Computed values

DFT (r2SCAN) gives PdCu (Pmmn) (at the lattice parameters of PdAg) (remark: doubtful: the average over energy may be far from the value at the Fermi level itself, and can even change the other way) an average DOS within approximately ±0.2 eV of the Fermi level of 0.570 states/eV per atom. hybrid DFT (HSE06) predicts that PbZn2SnSe4 (Pmmm) has an average DOS within approximately ±0.2 eV of the Fermi level of 0.145 states/eV per atom. DFT (r2SCAN) predicts that V5CoSi2 (P-4m2) (+2.4% uniaxial strain along [110]) has an average DOS within approximately ±0.2 eV of the Fermi level of 0.732 states/eV per atom, an energy relative to the unstrained structure of 6.766 meV per atom and an axial stress under uniaxial loading (tensile positive) of 7.371 GPa. mBEEF predicts that Ag3CuRu2 (Amm2) ((001) in-plane biaxial strain of +1.5%) has an average DOS within approximately ±0.2 eV of the Fermi level of 0.632 states/eV per atom, a spin polarization ratio near the Fermi energy of -42.18 % and a maximum local spin moment of 1.867 μ_B. v2-sregTM predicts that Pd2Ge (P63/mmc) has an average DOS within approximately ±0.2 eV of the Fermi level of 0.518 states/eV per atom. DFT (r2SCAN) predicts that GaAlSb2 (Cm) has an average DOS within approximately ±0.2 eV of the Fermi level of 0.363 states/eV per atom and an average Fermi velocity of 9.830 10⁵ m/s. BEEF-vdW predicts that Fe2Pt7 (P-31m) (uniaxially strained by +1% along [0001]) has an average DOS within approximately ±0.2 eV of the Fermi level of 0.889 states/eV per atom, a spin polarization ratio near the Fermi energy of -27.21 % and a maximum local spin moment of 3.107 μ_B. r2SCAN+SOC gives CuFeS2 (P-4m2) (remark: doubtful) an average DOS within approximately ±0.2 eV of the Fermi level of 0.873 states/eV per atom. SCAN predicts that Ta3CrW2C3 (P3m1) has an average DOS within approximately ±0.2 eV of the Fermi level of 0.370 states/eV per atom. DFT-PBEsol gives Fe2NiAl3 (P4/mmm) an average DOS within approximately ±0.2 eV of the Fermi level of 0.788 states/eV per atom, a spin polarization ratio near the Fermi energy of -54.60 % and a maximum local spin moment of 0.465 μ_B. OFR2 predicts that CaScAl6 (P4/mmm) ((001) in-plane biaxial strain of -3%) has an average DOS within approximately ±0.2 eV of the Fermi level of 0.340 states/eV per atom. DFT (r2SCAN) gives Al3Sb2Se (Immm) (at the lattice parameters of Sc3Sb2Se) an average DOS within approximately ±0.2 eV of the Fermi level of 0.248 states/eV per atom, a polycrystalline shear modulus in the Voigt-Reuss-Hill approximation of 37.29 GPa, a VRH Young's modulus of 89.70 GPa, a Voigt-Reuss-Hill Poisson ratio ν_VRH of 0.203, a longitudinal wave velocity of the polycrystalline aggregate of 4.614 km s⁻¹ and a transverse acoustic velocity vT in polycrystalline form of 2.818 km s⁻¹.